crystal & symmetry & system & theory & share of the heat-carrying phonons' scattering that is by four-phonon collisions at 300 K by the Boltzmann equation in PBEsol [%] & free path beyond which half of the heat is carried at 300 K by the Boltzmann equation in PBEsol [nm] \\
\hline
GdScO$_3$ (gadolinium scandium oxide) & P6$_3$cm & temperature: 300, grain: 20 & DFT-PBEsol & 4.1 & 82.5 \\